First-principles data

cubic hafnium monocarbide (#225), Pd_Hf center, Δμ_i ≤ 0 and vacancy E_f ≥ 0 as the only bounds on the rich limits, no limits from other compounds by optB86b-vdW on r²SCAN geometries (remark: not checked against measurements) → solution energy (Hf-rich, Pd from bulk Pd) 4.73 eV, solution energy (C-rich, Pd from bulk Pd) 3.31 eV
interstitial H near the Si(001)/HfSiO4 interface, 0.1 Å into the Si from interface 1, the upper (001) face of Si against HfSiO4, bonded to 1 O at charge +1, bonded to 1 Si at charge -1 by HISS (remark: one site in one model; shallow levels aren't counted; includes a wider rearrangement of the stack; its depth differs with its charge) → stable charge with the Fermi level at the VBM of Si 1 e, stable charge with the Fermi level at the CBM of Si -1 e
β-Si3N4(0001) with 6.0 NH2 and 6.0 NH per nm², band of the Si-N stretch of NH bonded to Hf and Si (mixed with the rock of NH2 bonded to Si; one mode per cell) at the reacting site after the step N-H* + HfCp(NMe2)3 → N-Hf(C5H5)(NMe2)2* + HNMe2, 1.5 nm² cell by PBEsol (remark: not checked against measurements; the product may have lower forms; rough, from few k-points) → infrared intensity (per cell, summed over both in-plane directions) 17 km/mol
the reaction Al(CH3)2Cl* → Al(CH3)Cl* + CH3* on Al-terminated θ-CuAl2(001) precovered with 2.2 Me-amd per nm², 1.83 nm² cell, Me-amd: N,N'-dimethylacetamidinate by harmonic transition-state theory on optB88-vdW//rev-vdW-DF2 (remark: the same calculation in rev-vdW-DF2 missed its lab check on clean surfaces' barriers; the layer rearranges into a lower form than its reference; the layer has a lower arrangement that the search missed; the barrier may be too high, as the path starts above the reactants' lowest state; counts from the reactant's rearranged layer; the top may be too high, as its layer is in a higher form than the reactant's; may be too fast, as any rise to the separated fragments isn't counted) → log10 of the forward rate constant in s⁻¹ (200 °C) 0.5, log10 of the forward rate constant in s⁻¹ (300 °C) 2.6, log10 of the forward rate constant in s⁻¹ (400 °C) 4.1
fluorinated (110) surface of rutile GeO2, with terminal and bridging F at 5.6 and 5.6 nm⁻² respectively, etch step *GeF + *O + HF(g) + HF(g) → *GeF-F + *O-H + HF(g) (HF splitting its H-F bond over GeF and O, with a second HF as the proton's relay), 1.07 nm² supercell by r²SCAN+rVV10 (remark: other bonds change too; sensitive to the slab's thickness; charges from the smooth valence density) → Bader charge of the reacting O atom at the transition state -1.26 e, Bader charge of the reacting Ge atom at the transition state 2.56 e
clean NiSi(010) (Pnma setting, b the shortest axis), N atom (in C3H10NSi; bonded to H and Si, and to Si of the surface) of reacted SiMe3(NHSiMe3) (split into C3H9Si (on Si) and C3H10NSi (on Si)), adsorbed at a surface density of 0.44 × 10¹⁴ per cm² by RPBE ΔSCF on r²SCAN+rVV10 geometries (remark: its lab check passed, but had no case like this; the thin slab distorts; the surface is metastable, as it has a lower form; other products may be lower) → core-level N 1s binding energy (from the Fermi level, calibrated to one measured line) 397.24 eV
paraguanajuatite (bismuth(III) selenide), Sb_Se center, substitutional on Wyckoff letter c (multiplicity 6), bismuth coordination number 3, mean neighbour distance 2.85 Å by DD-RSH-CAM → distance from the Sb atom to its nearest neighbour, Se (charge +5) 2.55 Å, displacement of the Sb atom from the lattice site (charge +5) 1.51 Å, distance from the Sb atom to its nearest neighbour, Bi (charge -1) 2.98 Å, displacement of the Sb atom from the lattice site (charge -1) 0.42 Å
reaction TiCpCl3* + SiI3* → TiCpCl2* + SiClI3* on Si/Ti-terminated C54-TiSi2(131) (axes a < b < c) by harmonic transition-state theory on RPBE//rev-vdW-DF2 (remark: only an estimate, as no saddle converged; a reactant or product has no intact minimum) → log10 of the forward rate constant in s⁻¹ (200 °C, per site at unit coverages) -6.6, log10 of the forward rate constant in s⁻¹ (300 °C, per site at unit coverages) -3.3, log10 of the forward rate constant in s⁻¹ (400 °C, per site at unit coverages) -1.0